Computed values

free-standing HfO2 slab (parent phase: antipolar orthorhombic Pbca, orientation: (001), cation layers: 6), Miller indices referred to a 10.0 × 5.2 × 5.0 Å cell, clean surfaces, 2 Al substituting for Hf and 1 O vacancy per 52 Å² cell, dopants in the central layers
functional: r2SCAN+rVV10
remark: not checked against measurements; the doped film is only metastable
mean effective coordination number of Al: 4.9
mean bond length of Al: 1.889 Å
mean Bader charge of Al: 2.51 e
shortest distance from Al to Al: 3.69 Å
shortest distance from Al to O vacancy: 2.30 Å
mean change in the bond vectors far from the dopants: 0.05 Å

free-standing (110)-cut membrane of rutile-structured TiO2 (P42/mnm) comprising 6 cationic layers, dopants in the second cation layer: 1 Al for Ti and 1 interstitial H in a bare 2×1 cell of 38 Å²
functional: r2SCAN+rVV10
remark: not checked against measurements
mean effective coordination number of Al: 5.9
mean bond length of Al: 1.905 Å
mean Bader charge of Al: 2.52 e
shortest distance from Al to H: 2.27 Å
mean change in the bond vectors far from the dopants: 0.02 Å